{"compound": "GB diffusion of As in the Σ5 (310)[001] symmetric tilt GB of fcc Cu", "method": "DFT-PBEsol", "remark": "the same calculation in r2SCAN missed its lab check", "Q = E_f + Em along [001] (E_f = 0 if no defect must form) [eV]": 0.86, "Q = E_f + Em along [1-30] (E_f = 0 if no defect must form) [eV]": 1.21, "activation energy difference relative to bulk diffusion, along the easiest direction [eV]": -0.91, "ΔQ + E_seg for the direction of lowest activation energy, with ΔQ = Qgb − Q_bulk [eV]": -1.51}
{"compound": "AlMe3 adsorbed on AlN(10-10), with one OH on each top Al and one H on each top N", "system": "1.08 intact molecules per nm²", "method": "rev-vdW-DF2//r2SCAN+rVV10", "remark": "not checked against measurements; counts from the monomer, though the vapour can be largely dimers; the surface is metastable, as it has a lower form", "Ead (negative values indicate attraction to the surface) [eV]": -1.22}
{"compound": "Si(001) 2×1 surface without co-adsorbates", "system": "reaction SiCl2* → SiCl* + Cl* (decomposition of an adsorbed fragment; the group's Cl moves to a surface Si atom that is bonded to its site) bridging neighbouring atoms of two dimers in one row (Si and Si), slab model with a 2.36 nm² lateral cell", "method": "r2SCAN+rVV10", "remark": "not checked against measurements; a state with two lone dangling bonds may have a lower, spin-polarized form", "reaction energy [eV]": -0.25}
{"compound": "amorphous InGaZnO4 of low density (4.75 g/cm³)", "system": "H atom (neighbours In at 2.28 Å (which has 5 O); nearest O at 1.90 and 2.48 Å) with the most spin in its sphere at an O vacancy holding two H (charge +1; as two H on metals; the missing O was bonded to 2 In and 1 Ga; nearest metals Ga at 1.7 Å, In at 2.0 Å, In at 2.4 Å, Ga at 3.3 Å and Zn at 3.9 Å)", "method": "HSE06 on r2SCAN geometries", "remark": "a learned potential made the glass; the structure isn't a minimum in HSE06; this form is never the stable one in HSE06", "isotropic part of the ¹H hyperfine tensor [MHz]": 1081, "¹H A-tensor principal value (smallest by absolute value) [MHz]": 1075, "middle eigenvalue of the ¹H hyperfine matrix (ordered by magnitude) [MHz]": 1082, "¹H hyperfine interaction along the principal axis of strongest coupling [MHz]": 1085}